[DFT (r2SCAN)] Y5MgPd6 (No. 71): V_zz at the Mg nucleus = -0.17 ×10²¹ V/m², asymmetry parameter of the electric field gradient at Mg = 0.67, absolute value of the nuclear quadrupole coupling constant of magnesium = 0.810 MHz, highest zero-field quadrupole resonance frequency of the Mg nuclei = 0.226 MHz
[DFT (r2SCAN)] CmSbO4 (No. 14): net magnetisation = 0.00 μB per formula unit
[DFT (r2SCAN)] Zr3NiIr2InGa2 (No. 38): V_zz at the Ni nucleus = 3.43 ×10²¹ V/m², asymmetry parameter of the electric field gradient at Ni = 0.10, absolute value of the nuclear quadrupole coupling constant of nickel = 13.4 MHz, highest zero-field quadrupole resonance frequency of the Ni nuclei = 6.74 MHz, V_zz at the In nucleus = 7.76 ×10²¹ V/m², asymmetry parameter of the electric field gradient at In = 0.72
[DFT (r2SCAN)] Cs2KNpO5 (No. 71): nearest-neighbour bond length d(Np–O) = 1.95 Å, nearest-neighbour bond length d(Cs–O) = 3.01 Å, nearest-neighbour bond length d(K–O) = 3.14 Å
[DFT (r2SCAN)] Cu3NiSe4 (No. 215): highest spin moment in any atom-centred sphere = 0.74 μ_B
[r2SCAN+rVV10] RbAuPo2 (P4/mbm): average QTAIM charge of Rb = 0.76 e, average QTAIM charge of Au = -0.39 e, average QTAIM charge of Po = -0.19 e
[DFT (r2SCAN)] CaLaGe3 (No. 63): worst-axis ρ_0λ = 48.1 ×10⁻¹⁶ Ω m²
[r2SCAN+rVV10] C35H33NO4S (No. 1): distance to the convex hull = 189 meV per atom, atomization energy per atom = 5.05 eV/atom, density = 1.35 g/cm³
[DFT (r2SCAN)] Sr3Sc2In9 (No. 71): volume-normalised absorption cross-section of a small spherical particle in water over 400–700 nm = 14 μm²/μm³, volume-normalised absorption cross-section of a small spherical particle in water over 700–1350 nm = 4.8 μm²/μm³
[DFT (r2SCAN)] Tb2Sn2O7 (Fd-3m): bulk elastic modulus = 189 GPa
[DFT (r2SCAN)] Na6CrH8 (No. 225): nearest-neighbour bond length d(Cr–H) = 1.80 Å, nearest-neighbour bond length d(Na–H) = 2.34 Å
[r2SCAN+rVV10] RbBe2PuCl8 (No. 148): net magnetic moment μ = 0.4 Bohr magnetons per atom
[DFT (r2SCAN)] MgIr2Si2 (I4/mmm): shortest Si–Si bond length = 2.32 Å, nearest-neighbour bond length d(Ir–Si) = 2.37 Å, nearest-neighbour bond length d(Mg–Si) = 3.10 Å
[DFT (r2SCAN)] Mn3Ta2S8 (Pbam): Mn 3d orbital occupancy per atom = 5.4, occupied Mn 3d band center relative to the Fermi level = -2.89 eV, Ta 5d orbital occupancy per atom = 3.9, S 3p orbital occupancy per atom = 4.5, occupied S 3p band center relative to the Fermi level = -3.37 eV
[DFT (r2SCAN)] AuRh2Se4 (No. 227): Au-5d N(E_F) per eV per Au atom = 0.41, Rh-4d N(E_F) per eV per Rh atom = 0.57, Se-4p N(E_F) per eV per Se atom = 0.66
[DFT (r2SCAN)] Ti6Pt5Ga (No. 12): Ti-site μ_spin magnitude (incl. SOC) = 0.61 μ_B
[DFT (r2SCAN)] Ti6CrIr5 (Cmmm): elastic stiffness C44 = 93.1 GPa, elastic stiffness C55 = 93.5 GPa, elastic stiffness C66 = 121 GPa
[r2SCAN+rVV10] Ba8As5Te (No. 82): shear modulus of elasticity = 17.9 GPa, elastic modulus = 45.6 GPa, Poisson's ratio ν = 0.28, density = 5.31 g/cm³, bulk modulus −V(∂P/∂V) = 33.9 GPa, Ranganathan–Ostoja-Starzewski anisotropy index = 0.40
[r2SCAN+rVV10] Ba2Cu2PuSe5 (No. 12): highest spin moment in any atom-centred sphere = 4.40 μ_B
[DFT (r2SCAN)] Sc10C3Bi4 (No. 139): elastic stiffness C11 = 187 GPa, elastic stiffness C12 = 40.7 GPa, elastic stiffness C13 = 38.0 GPa, elastic stiffness C33 = 175 GPa, elastic stiffness C44 = 36.1 GPa, elastic stiffness C66 = 61.9 GPa
[DFT (r2SCAN)] Sc5Ag (No. 123): nearest-neighbour bond length d(Sc–Ag) = 2.97 Å, shortest Sc–Sc bond length = 3.21 Å
[DFT (r2SCAN)] Fr2TlCuF6 (No. 225): distance to the convex hull = 27 meV per atom, density = 7.22 g/cm³, E_form (SOC) = -2.319 eV/atom
[DFT (r2SCAN)] C15 HfCo2 (Fd-3m): μ_Hf = -0.28 μ_B, μ_Co = 1.34 μ_B
[DFT (r2SCAN)] Ta5Mn (No. 12): Ta-5d N(E_F) per eV per Ta atom = 0.80, Mn-3d N(E_F) per eV per Mn atom = 0.66
[DFT (r2SCAN)] Ca2Ir2Zn3In (Cm): average QTAIM charge of Ca = 1.39 e, average QTAIM charge of Ir = -1.51 e, average QTAIM charge of Zn = 0.04 e, average QTAIM charge of In = 0.12 e
[DFT (r2SCAN)] CaPd3Al2 (No. 191): R(450 nm) = 55 %, R(550 nm) = 71 %, R(633 nm) = 74 %, R(650 nm) = 74 %
[r2SCAN+rVV10] TaP2Se6 (No. 146): shear modulus of elasticity = 16.8 GPa, elastic modulus = 39.4 GPa, Poisson's ratio ν = 0.17, density = 5.32 g/cm³, bulk modulus −V(∂P/∂V) = 18.5 GPa, Ranganathan–Ostoja-Starzewski anisotropy index = 1.5
[DFT (r2SCAN)] ordered Zr0.5Ti1.5Mo (No. 123): Im ε_inter at ħω = 0.5 eV = 92, Im ε_inter at ħω = 0.75 eV = 76, Im ε_inter at ħω = 1 eV = 53, Im ε_inter at ħω = 1.25 eV = 29, Im ε_inter at ħω = 1.5 eV = 28, Im ε_inter at ħω = 2 eV = 23
[DFT (r2SCAN)] KLuZnS3 (No. 63): atomic volume = 24 Å3/atom
[DFT (r2SCAN)] BaFe3Ge2 (P63/mmc): atomic volume = 19 Å3/atom
[DFT (r2SCAN)] Ba3Zn3Ga2 (Cmcm): Ba 5p orbital occupancy per atom = 6.0, occupied Ba 5p band center relative to the Fermi level = -14.08 eV, Zn 3d orbital occupancy per atom = 10, occupied Zn 3d band center relative to the Fermi level = -7.22 eV, Ga 4s orbital occupancy per atom = 1.7, occupied Ga 4s band center relative to the Fermi level = -5.91 eV
[DFT (r2SCAN)] PtAg3Zn4 (No. 123): bulk elastic modulus = 120 GPa